Simulation summary

tetragonal Fe₃TiP (P4/nmm, #129)
functional: r2SCAN+rVV10
V/N: 12.5 Å^3/atom

trigonal BaSi₂S₅ (P31m, #157)
functional: r2SCAN
enthalpy of formation: -1.24 eV/atom

monoclinic ZnCu₂B₂S₅ (P2₁, #4), non-spin-polarized
functional: r2SCAN
enthalpy of formation: -0.50 eV/atom

monoclinic CaSrOI₂ (C2/m, #12)
functional: r2SCAN+rVV10
ρ_calc: 4.47 g/cm3
energy relative to the most stable decomposition products: 79 meV atom⁻¹
atomization energy per atom: 4.38 eV/atom